## Cp(ads) → cyclo[CCHCHCHCH](ads) + H(ads) on the Ru(10-11) surface
harmonic transition-state theory on optB88-vdW//rev-vdW-DF2 results
remark: the same calculation in rev-vdW-DF2 missed its lab check on barriers
log10(k_f/s⁻¹) at 200 °C: 7.1
log10(k_f/s⁻¹) at 300 °C: 8.2
log10(k_f/s⁻¹) at 400 °C: 8.9
log10 of the reverse rate constant in s⁻¹ at 300 °C, per site at unit coverages: 7.8

## the reaction Al(N(CH3)2)(C2H5)* → Al(C2H5)* + N(CH3)2* on Al/Sc-terminated Al3Sc(111)
harmonic transition-state theory on optB88-vdW//rev-vdW-DF2 results
remark: the same calculation in rev-vdW-DF2 missed its lab check on barriers; the saddle has no imaginary mode on a rigid slab
log10(k_f/s⁻¹) at 200 °C: 6.0
log10(k_f/s⁻¹) at 300 °C: 7.3
log10(k_f/s⁻¹) at 400 °C: 8.3
log10 of the reverse rate constant in s⁻¹ at 300 °C, per site at unit coverages: 10.4

## dissociation of adsorbed BHF2 into adsorbed BHF and F on Mo(111)
harmonic transition-state theory on r2SCAN+rVV10//rev-vdW-DF2 results
remark: the same calculation in rev-vdW-DF2 missed its lab check on barriers
log10(k_f/s⁻¹) at 200 °C: 10.4
log10(k_f/s⁻¹) at 300 °C: 10.8
log10(k_f/s⁻¹) at 400 °C: 11.1
log10 of the reverse rate constant in s⁻¹ at 300 °C, per site at unit coverages: 7.1
log10 of the reaction probability per gas-surface collision at 300 °C: 0.0

## surface reaction NO(ads) → N(ads) + O(ads) on N/Ti-terminated TiN(100)
harmonic transition-state theory on r2SCAN+rVV10//rev-vdW-DF2 results
remark: the same calculation in rev-vdW-DF2 missed its lab check on barriers
log10(k_f/s⁻¹) at 200 °C: 2.6
log10(k_f/s⁻¹) at 300 °C: 4.4
log10(k_f/s⁻¹) at 400 °C: 5.7
log10 of the reverse rate constant in s⁻¹ at 300 °C, per site at unit coverages: -6.7

## CH3NC(CH3)N_ads → CH3NC(CH2)N_ads + H_ads on aluminum-terminated RuAl(100)
harmonic transition-state theory on RPBE//rev-vdW-DF2 results
remark: the program warned about an electronic state
log10(k_f/s⁻¹) at 200 °C: -2.8
log10(k_f/s⁻¹) at 300 °C: -0.3
log10(k_f/s⁻¹) at 400 °C: 1.6

## Ta(NH)Cl* + HCl* formation from Ta(HCl)(NH)Cl* on the (10-11) plane of ε-TaN with a terminating N layer
harmonic transition-state theory on RPBE//rev-vdW-DF2 results
remark: only an estimate, as no saddle converged; a reactant or product has no intact minimum
log10(k_f/s⁻¹) at 200 °C: 7.5
log10(k_f/s⁻¹) at 300 °C: 8.5
log10(k_f/s⁻¹) at 400 °C: 9.1

## elementary step SiF3I* + * → SiF2I* + F* on C54-TiSi2(111) with Si termination
harmonic transition-state theory on optB88-vdW//rev-vdW-DF2 results
remark: the same calculation in rev-vdW-DF2 missed its lab check on barriers; a lower path, on which other bonds change too, may exist; only an estimate, as no saddle converged
log10(k_f/s⁻¹) at 200 °C: 3.8
log10(k_f/s⁻¹) at 300 °C: 5.2
log10(k_f/s⁻¹) at 400 °C: 6.2
log10 of the reverse rate constant in s⁻¹ at 300 °C, per site at unit coverages: 2.2
log10 of the reaction probability per gas-surface collision at 300 °C: -7.7

## the reaction TiHCl3* + H* → TiCl3* + H2* on Al-terminated γ-TiAl(110)
harmonic transition-state theory on optB88-vdW//rev-vdW-DF2 results
remark: the same calculation in rev-vdW-DF2 missed its lab check on barriers; the saddle is only one stage's, and another may be higher; DFT didn't follow the whole path
log10 of the forward rate constant in s⁻¹ at 200 °C, per site at unit coverages: -1.9
log10 of the forward rate constant in s⁻¹ at 300 °C, per site at unit coverages: 0.8
log10 of the forward rate constant in s⁻¹ at 400 °C, per site at unit coverages: 2.7
log10 of the reverse rate constant in s⁻¹ at 300 °C, per site at unit coverages: 6.0

## the reaction Al(CH3CH(CH2)CH3)3Br* → Al(CH3CH(CH2)CH3)2Br* + CH3CH(CH2)CH3* on Al-terminated Al3Ti(110)
harmonic transition-state theory on rev-vdW-DF2 results
remark: this method missed its lab check on barriers; only an estimate, as no saddle converged
log10(k_f/s⁻¹) at 200 °C: 7.2
log10(k_f/s⁻¹) at 300 °C: 8.1
log10(k_f/s⁻¹) at 400 °C: 8.7
log10 of the reverse rate constant in s⁻¹ at 300 °C, per site at unit coverages: 5.5

## reaction Mo((CH3)3CN)2(HN(CH3)2)(NH2)* → Mo((CH3)3CN)2(NH2)* + HN(CH3)2* on Mo/N-terminated β-Mo2N(001)
harmonic transition-state theory on optB88-vdW//rev-vdW-DF2 results
remark: the same calculation in rev-vdW-DF2 missed its lab check on barriers; the program warned about an electronic state; the barrier may be too low, as DFT didn't follow the whole path
log10(k_f/s⁻¹) at 200 °C: 9.4
log10(k_f/s⁻¹) at 300 °C: 9.9
log10(k_f/s⁻¹) at 400 °C: 10.3
log10 of the reverse rate constant in s⁻¹ at 300 °C, per site at unit coverages: 4.3

## *CH3NC + *O → *CH2NC + *OH on Ni(111)
harmonic transition-state theory on optB88-vdW//rev-vdW-DF2 results
remark: the same calculation in rev-vdW-DF2 missed its lab check on barriers
log10 of the forward rate constant in s⁻¹ at 200 °C, per site at unit coverages: 0.3
log10 of the forward rate constant in s⁻¹ at 300 °C, per site at unit coverages: 2.3
log10 of the forward rate constant in s⁻¹ at 400 °C, per site at unit coverages: 3.7
log10 of the reverse rate constant in s⁻¹ at 300 °C, per site at unit coverages: 8.0

## reaction SiH3CH3* → SiH2CH3* + H* on Si-terminated ZrSi2(021) (axes c < a < b)
harmonic transition-state theory on r2SCAN+rVV10//rev-vdW-DF2 results
remark: the same calculation in rev-vdW-DF2 missed its lab check on barriers; DFT didn't follow the whole path
log10(k_f/s⁻¹) at 200 °C: 10.0
log10(k_f/s⁻¹) at 300 °C: 10.4
log10(k_f/s⁻¹) at 400 °C: 10.6
log10 of the reverse rate constant in s⁻¹ at 300 °C, per site at unit coverages: -2.2
log10 of the reaction probability per gas-surface collision at 300 °C: -1.4

## *CH3NCH2 + *O → *CH3NCH + *OH on Cu(111)
harmonic transition-state theory on RPBE//rev-vdW-DF2 results
remark: a lower minimum lies just before the saddle
log10 of the forward rate constant in s⁻¹ at 200 °C, per site at unit coverages: 4.2
log10 of the forward rate constant in s⁻¹ at 300 °C, per site at unit coverages: 5.7
log10 of the forward rate constant in s⁻¹ at 400 °C, per site at unit coverages: 6.7

## elementary step CNH* → NH* + C* on IrAl(110) with mixed Al/Ir termination
harmonic transition-state theory on rev-vdW-DF2 results
remark: this method missed its lab check on barriers
log10(k_f/s⁻¹) at 200 °C: -9.3
log10(k_f/s⁻¹) at 300 °C: -5.7
log10(k_f/s⁻¹) at 400 °C: -3.2
log10 of the reverse rate constant in s⁻¹ at 300 °C, per site at unit coverages: 3.0

## loss of one O atom from adsorbed CH3O to the surface, forming CH3* and O*, on Si-terminated WSi2(112) in the tetragonal phase
harmonic transition-state theory on optB88-vdW//rev-vdW-DF2 results
remark: the same calculation in rev-vdW-DF2 missed its lab check on barriers; the surface itself rearranges
log10(k_f/s⁻¹) at 200 °C: -5.8
log10(k_f/s⁻¹) at 300 °C: -2.4
log10(k_f/s⁻¹) at 400 °C: 0.0
log10 of the reverse rate constant in s⁻¹ at 300 °C, per site at unit coverages: -11.6

## the reaction Si2Cl6* → 2 SiCl3* on Si-terminated IrSi(011) (axes b < a < c)
harmonic transition-state theory on r2SCAN+rVV10//rev-vdW-DF2 results
remark: the same calculation in rev-vdW-DF2 missed its lab check on barriers; only an estimate, as no saddle converged
log10(k_f/s⁻¹) at 200 °C: 3.8
log10(k_f/s⁻¹) at 300 °C: 5.3
log10(k_f/s⁻¹) at 400 °C: 6.4
log10 of the reverse rate constant in s⁻¹ at 300 °C, per site at unit coverages: -19.4
log10 of the reaction probability per gas-surface collision at 300 °C: -6.2

## the reaction cyclo[C(CH2CH3)CH2CH2CH2CH]* → cyclo[C(CH2CH3)CH2CH2CHCH]* + H* on Ir(111)
harmonic transition-state theory on optB88-vdW//rev-vdW-DF2 results
remark: the same calculation in rev-vdW-DF2 missed its lab check on barriers
log10(k_f/s⁻¹) at 200 °C: 8.6
log10(k_f/s⁻¹) at 300 °C: 9.4
log10(k_f/s⁻¹) at 400 °C: 10.0
log10 of the reverse rate constant in s⁻¹ at 300 °C, per site at unit coverages: 5.9
log10 of the reaction probability per gas-surface collision at 300 °C: 0.0

## the reaction SiCl3N(C(CH3)(NCH3))(CH3)* → Me-amd* + SiCl3* on Si-terminated NiSi2(111), Me-amd: N,N'-dimethylacetamidinate
harmonic transition-state theory on rev-vdW-DF2 results
remark: this method missed its lab check on barriers; a lower, chelated state may have been missed; only an estimate, as no saddle converged
log10(k_f/s⁻¹) at 200 °C: 3.5
log10(k_f/s⁻¹) at 300 °C: 5.2
log10(k_f/s⁻¹) at 400 °C: 6.4

## MoO(OH)* dissociation to MoO* + OH* on Mo3Si(110)-Si
harmonic transition-state theory on RPBE//rev-vdW-DF2 results
log10(k_f/s⁻¹) at 200 °C: 5.3
log10(k_f/s⁻¹) at 300 °C: 6.7
log10(k_f/s⁻¹) at 400 °C: 7.7
log10 of the reverse rate constant in s⁻¹ at 300 °C, per site at unit coverages: 8.7

## CH3CC* → CH2CC* + H* step on the Si-terminated RhSi(011) slab (MnP prototype, axes b < a < c)
harmonic transition-state theory on optB88-vdW//rev-vdW-DF2 results
remark: the same calculation in rev-vdW-DF2 missed its lab check on barriers
log10(k_f/s⁻¹) at 200 °C: -4.2
log10(k_f/s⁻¹) at 300 °C: -1.2
log10(k_f/s⁻¹) at 400 °C: 0.9
log10 of the reverse rate constant in s⁻¹ at 300 °C, per site at unit coverages: 5.2

## the reaction CH2OH* → CH2* + OH* on Si-terminated TaSi2(10-12)
harmonic transition-state theory on r2SCAN+rVV10//rev-vdW-DF2 results
remark: the same calculation in rev-vdW-DF2 missed its lab check on barriers
log10(k_f/s⁻¹) at 200 °C: 5.0
log10(k_f/s⁻¹) at 300 °C: 6.5
log10(k_f/s⁻¹) at 400 °C: 7.5

## dissociation of adsorbed WO2F into adsorbed WOF and O on W(110)
harmonic transition-state theory on RPBE//rev-vdW-DF2 results
log10(k_f/s⁻¹) at 200 °C: 12.5
log10(k_f/s⁻¹) at 300 °C: 12.6
log10(k_f/s⁻¹) at 400 °C: 12.6
log10 of the reverse rate constant in s⁻¹ at 300 °C, per site at unit coverages: 5.9

## reaction OH* → H* + O* on Mo/Si-terminated tetragonal MoSi2(110)
harmonic transition-state theory on rev-vdW-DF2 results
remark: this method missed its lab check on barriers
log10(k_f/s⁻¹) at 200 °C: 6.8
log10(k_f/s⁻¹) at 300 °C: 7.9
log10(k_f/s⁻¹) at 400 °C: 8.7
log10 of the reverse rate constant in s⁻¹ at 300 °C, per site at unit coverages: 2.8

## SiH2F_ads → SiH2_ads + F_ads on silicon-terminated CoSi2(111)
harmonic transition-state theory on r2SCAN+rVV10//rev-vdW-DF2 results
remark: the same calculation in rev-vdW-DF2 missed its lab check on barriers
log10(k_f/s⁻¹) at 200 °C: 8.5
log10(k_f/s⁻¹) at 300 °C: 9.1
log10(k_f/s⁻¹) at 400 °C: 9.6
log10 of the reverse rate constant in s⁻¹ at 300 °C, per site at unit coverages: 9.0

## dissociation of adsorbed CH2C(C)OH into adsorbed CHC(C)OH and H on Rh(211)
harmonic transition-state theory on RPBE//rev-vdW-DF2 results
log10(k_f/s⁻¹) at 200 °C: 10.9
log10(k_f/s⁻¹) at 300 °C: 11.2
log10(k_f/s⁻¹) at 400 °C: 11.5
log10 of the reverse rate constant in s⁻¹ at 300 °C, per site at unit coverages: 6.7

## CH3C(CH3)NC* → CH3C(CH2)NC* + H* on Si-precovered Ni/Si-terminated NiSi(111) (13.0 Si/nm²), 1.16 nm² cell
harmonic transition-state theory on optB88-vdW//rev-vdW-DF2 results
remark: the same calculation in rev-vdW-DF2 missed its lab check on clean surfaces' barriers
log10(k_f/s⁻¹) at 200 °C: 5.1
log10(k_f/s⁻¹) at 300 °C: 6.3
log10(k_f/s⁻¹) at 400 °C: 7.2

## the reaction CH2NC(CH3)NCH* → CH2NC(CH3)NC* + H* on Ni-terminated δ-Ni2Si(100) (axes b < a < c)
harmonic transition-state theory on RPBE//rev-vdW-DF2 results
log10(k_f/s⁻¹) at 200 °C: 8.5
log10(k_f/s⁻¹) at 300 °C: 9.4
log10(k_f/s⁻¹) at 400 °C: 10.0
log10 of the reverse rate constant in s⁻¹ at 300 °C, per site at unit coverages: 9.0

## CH2NH* → CH2N* + H* on Si-terminated HfSi(210) (b < c < a)
harmonic transition-state theory on RPBE//rev-vdW-DF2 results
log10(k_f/s⁻¹) at 200 °C: 3.2
log10(k_f/s⁻¹) at 300 °C: 5.0
log10(k_f/s⁻¹) at 400 °C: 6.3
log10 of the reverse rate constant in s⁻¹ at 300 °C, per site at unit coverages: 2.7
log10 of the reaction probability per gas-surface collision at 300 °C: -4.3

## the reaction Al(CH3CH(CH2)CH3)3* → Al(CH3CH(CH2)CH3)2* + CH3CH(CH2)CH3* on Al-terminated Al3Ta(110)
harmonic transition-state theory on RPBE//rev-vdW-DF2 results
remark: the reactant is unbound in this method, so this means little
log10(k_f/s⁻¹) at 200 °C: 12.1
log10(k_f/s⁻¹) at 300 °C: 12.1
log10(k_f/s⁻¹) at 400 °C: 12.2

## the reaction BN(C(CH3)(NCH(CH3)2))(CH(CH3)2)* → iPr-amd* + B* on Co(0001), iPr-amd: N,N'-diisopropylacetamidinate
harmonic transition-state theory on RPBE//rev-vdW-DF2 results
log10(k_f/s⁻¹) at 200 °C: -10.7
log10(k_f/s⁻¹) at 300 °C: -6.6
log10(k_f/s⁻¹) at 400 °C: -3.7
log10 of the reverse rate constant in s⁻¹ at 300 °C, per site at unit coverages: 8.6

## the reaction SiCl3I* → SiCl3* + I* on Co/Si-terminated CoSi(100)
harmonic transition-state theory on rev-vdW-DF2 results
remark: this method missed its lab check on barriers
log10(k_f/s⁻¹) at 200 °C: 11.2
log10(k_f/s⁻¹) at 300 °C: 11.5
log10(k_f/s⁻¹) at 400 °C: 11.6
log10 of the reverse rate constant in s⁻¹ at 300 °C, per site at unit coverages: -0.9
log10 of the reaction probability per gas-surface collision at 300 °C: 0.0